Calculated properties

When the band of the umbrella of SiH3 bonded to Si (one mode per cell) at the reacting site after the step SiH4(g) → SiH3* + H* (at two bonded surface atoms (bare Si and bare Si)) on otherwise H-terminated Si(110) (A_cell = 1.3 nm²) is calculated with rev-vdW-DF2 (remark: not checked against measurements; the product may have lower forms), the out-of-plane IR intensity per cell is 96 km/mol.